Simulation summary

r²SCAN run on Zr₄N₄TeSe in C2/m (remark: doubtful: the gap is so narrow that the bands may be crossed or inverted) finished: computed band gap = 0.1 eV